{"formula": "sublimation 1/2 Ce2(OtBu)8(s) → CeC16H36O4(g)", "case": "P21/c molecular crystal with 2 formula units in the primitive unit cell", "xc": "rev-vdW-DF2", "remark": "this method missed its lab check on differences between like compounds", "zero-point contribution to ΔH_sub [kJ mol⁻¹]": -5.4}
{"formula": "solid compound Ti(C₁₂H₂₃P)₂Cl₄ (C₁₂H₂₃P denotes the species with SMILES C₁CCC(PC₂CCCCC₂)CC₁)", "case": "P21/c molecular crystal with 2 formula units in the primitive unit cell", "xc": "rev-vdW-DF2", "remark": "this method missed its lab check on differences between like compounds", "zero-point contribution to ΔH_sub [kJ mol⁻¹]": -2.6}
{"formula": "solid Fe(C13H9)(C5H5) (C13H9 has SMILES c1ccc2c(c1)cc1cccc[c-]12)", "case": "molecular crystal, space group Cmc21, 2 formula units per primitive cell", "xc": "rev-vdW-DF2", "remark": "this method missed its lab check on differences between like compounds", "zero-point contribution to ΔH_sub [kJ mol⁻¹]": -2.9}